crystal  theory  remark  DH_298 (bond dissociation enthalpy) [kJ mol⁻¹]
the gas-phase reaction GeCl3(OSiMe3) → GeCl3 + OSiMe3  r2SCAN-D4//PBE0-D3(BJ)  not checked against measurements  401.3